When the RuO2(110) [P4_2/mnm]/SnO2(100) [P4_2/mnm] interface is calculated with r2SCAN+rVV10, the shortest distance across is 2.11 Å and the interface dipole is -1.47 eV.
When In0.5Ga0.5As0.9375Sb0.0625/Al0.5625Ga0.4375As0.4375Sb0.5625 on InP(001) is calculated with HSE06 with spin–orbit coupling, the electron barrier from the first layer into the second is 1.02 eV, the hole barrier from the first layer into the second is -0.138 eV, the computed first layer's gap is 0.562 eV and the computed second layer's gap is 1.45 eV.